## La2AsBi in R-3m, Sn substituting for Bi, 1 in 7
r²SCAN results
ΔE_sub: 1.40 eV

## Sr3CoC3N3 in P63/m, (0001) face, 8.0 Å film
GGA-PBEsol results
surface energy σ: 0.67 J m⁻²